We ran RPBE on r²SCAN geometries on Ge on W's site at the top of the slip by 1/2[1-11] on (110) in W (space group Im-3m) (remark: not checked against measurements) and found that its ΔE_seg (site adjacent to the fault plane, nearest position, negative = segregation favored) is -0.923 eV. When Sc on Rh's site at the intrinsic stacking fault on (111) in Rh (space group Fm-3m) is calculated with PBEsol on r²SCAN geometries (remark: not checked against measurements), the ΔE_seg (site adjacent to the fault plane, nearest position, negative = segregation favored) is -0.212 eV. When Bi on N's site at the intrinsic stacking fault on (111) in BN (space group F-43m) (charge 0) is calculated with PBEsol on r²SCAN geometries (remark: not checked against measurements), the ΔE_seg (site adjacent to the fault plane, nearest position, negative = segregation favored) is -0.524 eV. We ran HSE06 on r²SCAN geometries on In on Ga's site at the inversion domain boundary of the type IDB* on (10-10) in Ga1 N1 (space group P63mc) (q = 0) (remark: not checked against measurements) and found that its ΔE_seg (site adjacent to the fault plane, nearest position, negative = segregation favored) is 0.032 eV and its minimum segregation energy among sites near the fault, negative if attractive is -0.008 eV. We ran PBEsol on r²SCAN geometries on Mg on Cu's site at the top of the slip by 1/2[1-10] on (110) in Cu (space group Fm-3m) (remark: not checked against measurements) and found that its ΔE_seg (site adjacent to the fault plane, nearest position, negative = segregation favored) is -0.106 eV and its minimum segregation energy among sites near the fault, negative if attractive is -0.117 eV. We ran PBEsol on r²SCAN geometries on Sn on Nb's site at the coherent twin boundary on (112) in Nb (space group Im-3m) (translated along the interface relative to the ideal geometry) (remark: not checked against measurements; the reference site may not be converged) and found that its ΔE_seg (site adjacent to the fault plane, nearest position, negative = segregation favored) is -0.055 eV. We ran HSE06 on r²SCAN geometries on Bi on Si's site at the single Shockley stacking fault (4,2) on (0001) in C1 Si1 (space group P63mc) (polytype 6H, Zhdanov numbers along the outward normal of the Si face, net charge +1) (remark: not checked against measurements) and found that its dopant segregation energy at the site closest to the fault plane, taken from the side of the polar fault with the lower dopant energy, negative values meaning segregation is favored is 0.075 eV and its minimum segregation energy over sites near the planar fault, for the side of the polar fault on which the defect has the lower energy, negative if bound to the fault is 0.018 eV. We ran r²SCAN (VASP) on B on C's site at the intrinsic stacking fault on (111) in C (space group Fd-3m) (q = -1) (remark: not checked against measurements) and found that its ΔE_seg (site adjacent to the fault plane, nearest position, negative = segregation favored) is -0.103 eV.